DFT results

HSE06 hybrid DFT run on cubic yttrium sesquioxide, B in an interstitial position finished: distance from the B atom to its nearest neighbour, O (charge -2) = 1.43 Å, distance from the B atom to its nearest neighbour, O (charge -3) = 1.49 Å
DD-RSH-CAM run on Aurivillius-phase strontium bismuth tantalum oxide (No. 36), substitutional B impurity at the Sr site finished: distance from the B atom to its nearest neighbour, O (charge +1) = 1.35 Å, displacement of the B atom from the lattice site (charge +1) = 1.64 Å
HSE06 hybrid DFT run on YAG (Y3Al5O12) (Ia-3d), interstitial B (remark: this charge state isn't settled) finished: distance from the B atom to its nearest neighbour, O (charge -2) = 1.48 Å, distance from the B atom to its nearest neighbour, O (charge -3) = 1.54 Å